{"formula": "Ga3AlSbPAs2", "sg": "Pm", "xc": "PBEsol", "bulk modulus B [GPa]": 68}
{"formula": "Hf2Al3NbC6", "sg": "C2", "xc": "MACE-MPA-0 (machine-learned potential)", "bulk modulus B [GPa]": 193}
{"formula": "Cu2In2STeSe2", "sg": "C2", "xc": "PET-MAD-S 1.6 (machine-learned potential)", "bulk modulus B [GPa]": 57}
{"formula": "CoCu2", "sg": "I4/mmm", "xc": "PBE", "bulk modulus B [GPa]": 153}
{"formula": "SnGeSi2O8", "sg": "P-1", "xc": "PBEsol", "bulk modulus B [GPa]": 245}
{"formula": "ScZnInO4", "sg": "R3m", "xc": "PBE", "bulk modulus B [GPa]": 142}
{"formula": "CaMoO4", "sg": "I4_1/a", "xc": "PET-OMat-S+D3(BJ) (machine-learned potential)", "bulk modulus B [GPa]": 80, "lab value": "bulk modulus 83 GPa"}
{"formula": "Hf2TiNb2C2N3", "sg": "Imm2", "xc": "PET-OMat-S (machine-learned potential)", "bulk modulus B [GPa]": 256}
{"formula": "Mg8Te3SSe4", "sg": "R-3m", "xc": "PET-OMAD-S (machine-learned potential)", "bulk modulus B [GPa]": 59}
{"formula": "Ta2VMn3Sn2", "sg": "Amm2", "xc": "PET-OMat-S (machine-learned potential)", "bulk modulus B [GPa]": 107}
{"formula": "Co4Cu", "sg": "Immm", "xc": "MEAM (force field)", "bulk modulus B [GPa]": 176}
{"formula": "Mn2RuGe", "sg": "Ama2", "xc": "PET-OMat-S (machine-learned potential)", "bulk modulus B [GPa]": 182}
{"formula": "In3Al3P2Sb4", "sg": "P3m1", "xc": "PBE", "bulk modulus B [GPa]": 48}
{"formula": "antifluorite K2Se", "xc": "LDA", "bulk modulus B [GPa]": 20}
{"formula": "In3Ga3P5As", "sg": "Cm", "xc": "MACE-MPA-0 (machine-learned potential)", "bulk modulus B [GPa]": 69}
{"formula": "VWN2", "sg": "Imm2", "xc": "PBE", "bulk modulus B [GPa]": 356}
{"formula": "YSc7In4N12", "sg": "I4mm", "xc": "MACE-MPA-0+D3(BJ) (machine-learned potential)", "bulk modulus B [GPa]": 188}
{"formula": "Na2ZnSnO4", "sg": "C2/m", "xc": "PBEsol", "bulk modulus B [GPa]": 109}
{"formula": "Ni2GaAs", "sg": "Pmc2_1", "xc": "PBEsol", "bulk modulus B [GPa]": 147}
{"formula": "Ga3PAsSb", "sg": "P3m1", "xc": "PBEsol", "bulk modulus B [GPa]": 66}
{"formula": "AlFe3Co2Ni2", "sg": "I4mm", "xc": "EAM (force field)", "bulk modulus B [GPa]": 144}
{"formula": "Ge5Si2C5", "sg": "Pm", "xc": "PET-OMat-S (machine-learned potential)", "bulk modulus B [GPa]": 138}
{"formula": "Ti2N2O", "sg": "Cc", "xc": "MACE-MPA-0 (machine-learned potential)", "bulk modulus B [GPa]": 201}
{"formula": "AlGaO3", "sg": "R3c", "xc": "r2SCAN", "bulk modulus B [GPa]": 244}